Calculated properties

triclinic In<sub>2</sub>Ga<sub>4</sub>NP<sub>4</sub>As (P1) by HSE06 -> volume 21 Å^3/atom
orthorhombic Ga<sub>3</sub>Al<sub>3</sub>P<sub>4</sub>Sb<sub>2</sub> (Pmm2) by PET-MAD-S 1.6 (machine-learned potential) -> volume 23 Å^3/atom
AcHgO6I (P312) by MS1 -> volume 16 Å^3/atom
tetragonal GaBP<sub>2</sub> (P-4m2), +0.8% strain applied along the [100] axis by PBEsol -> volume 16 Å^3/atom
As4Se3 (R-3m), at 6 GPa by r²SCAN+D4 -> volume 20 Å^3/atom
monoclinic Rb<sub>2</sub>AuCuSe<sub>2</sub> (C2/m), -1% strain applied along the [001] axis by r²SCAN+D3(BJ)-ATM+SOC -> volume 33 Å^3/atom
KMgCuSe2 (P2/c), at 2 GPa by r²SCAN+SOC -> volume 24 Å^3/atom
tetragonal Cu<sub>3</sub>GaS<sub>4</sub> (I-42m) by HSE06 -> volume 18 Å^3/atom
orthorhombic TaAl<sub>2</sub>W<sub>6</sub>Ti<sub>3</sub> (Imm2) by r²SCAN -> volume 16 Å^3/atom
Zr3TiBi2P2 (P3m1) by SevenNet-l3i5 (machine-learned potential) -> volume 22 Å^3/atom
trigonal Ge<sub>3</sub>Si (P3m1) by GFN1-xTB (tight binding) -> volume 24 Å^3/atom
tetragonal Mg<sub>4</sub>SnTe<sub>5</sub> (I4/mmm) by HSE06 -> volume 27 Å^3/atom